{"compound": "TiAl3C3", "space_group": "P63/mmc", "system": "+2% biaxial strain in the (0001) plane", "method": "r2SCAN", "remark": "doubtful: the average over energy may be far from the value at the Fermi level itself, and can even change the other way", "density of states within about 0.4 eV of the Fermi level [states/eV per atom]": 0.229}
{"compound": "RuMo₃Si₈", "space_group": "Cmmm, no. 65", "system": "-2% [010] uniaxial strain", "method": "PBE", "density of states within about 0.4 eV of the Fermi level [states/eV per atom]": 0.312}